{"compound": "orthorhombic Ni2LaAsN", "space_group": "Cmcm, No. 63", "method": "DFT-PBEsol", "volume [Å³ per atom]": 14.2}